DFT results

SrO2 [Immm], (100) surface, 10.5 Å film / HLE17 / CBM depth below vacuum: 1.92 eV
monoclinic Ga3PAs2 [#5], (100) face, 17.8 Å thick film / DFT (r2SCAN) / CBM depth below vacuum: 4.06 eV
In2TeS, nanosheet / DFT (r2SCAN) (remark: doubtful) / CBM depth below vacuum: 4.66 eV
SrInClBr2 [P21/m], (010) surface, 11.8 Å film / DFT-PBEsol / CBM depth below vacuum: 2.45 eV
monoclinic InRhF6 [#12], nanosheet, 3-layer / DFT (LDA) / CBM depth below vacuum: 5.99 eV
monoclinic In3Ga2P2As3 [#8], (010) face, 8.2 Å thick film / r²SCAN+D3(BJ)-ATM / CBM depth below vacuum: 3.84 eV
Cs2KI3, (11-20)-cut slab, thickness ≈ 10 Å, indexed as {110} in the underlying cubic cell, Na substituted for the outermost Cs / DFT-PBEsol / CBM depth below vacuum: 2.47 eV
calcium magnesium oxide, (010)-cut slab, around 9 angstroms thick, outermost magnesium swapped out for zinc / DFT (r2SCAN) / CBM depth below vacuum: 1.34 eV
rhombohedral magnesium cyanamide [#166], (11-20) face, 8.2 Å thick film / SCAN / CBM depth below vacuum: 1.61 eV
trigonal Zn3S2Se [#156], (11-20) face, 5.8 Å thick film / HSE06@PBE / CBM depth below vacuum: 3.29 eV
trigonal Rb2LiCoCl6 [#164], (11-20) face, 6.8 Å thick film / DFT (r2SCAN) / CBM depth below vacuum: 4.50 eV
orthorhombic SrMgZn2F8 [#65], (100) face, 10.1 Å thick film / WC / CBM depth below vacuum: 4.35 eV
orthorhombic AgPS [#62], (100) face, 5.9 Å thick film / r²SCAN+rVV10 / CBM depth below vacuum: 4.55 eV
trigonal YScCu2O4 [#164], (11-20) face, 5.0 Å thick film / hybrid DFT (HSE06) / CBM depth below vacuum: 1.57 eV
orthorhombic Zn2NI [#62], (001) face, 11.8 Å thick film / hybrid DFT (HSE06) / CBM depth below vacuum: 3.85 eV
rhombohedral CdHg3S2Te2 [#160], (11-20) face, 8.7 Å thick film / HISS / CBM depth below vacuum: 4.14 eV
monoclinic Cs2BaSn2S4 [#12], (010) face, 6.2 Å thick film / HISS / CBM depth below vacuum: 2.18 eV
monoclinic MnZnF4 [#14], (010) face, 7.2 Å thick film / hybrid DFT (HSE06) (remark: not the ground state) / CBM depth below vacuum: 3.76 eV
Cu2SiO3 [Cmc21], (110) surface, 4.7 Å film / DFT (r2SCAN) / CBM depth below vacuum: 4.68 eV
rhombohedral LiLuTe2 [#166], (11-20) face, 18.9 Å thick film / DFT-PBEsol / CBM depth below vacuum: 3.89 eV
As2Se3, sheet / HISS / CBM depth below vacuum: 4.49 eV
MgTiO3 [P-1], (001) surface, 10.1 Å film / sX-LDA / CBM depth below vacuum: 3.26 eV
monoclinic Cd6SSe4Te [#5], (100) face, 6.5 Å thick film / DFT (LDA) / CBM depth below vacuum: 4.29 eV
monoclinic In5Cl3I2 [#12], (010) face, 7.2 Å thick film / EV93 (remark: doubtful: the cell's symmetry or starting geometry may have kept it from a lower structure) / CBM depth below vacuum: 3.17 eV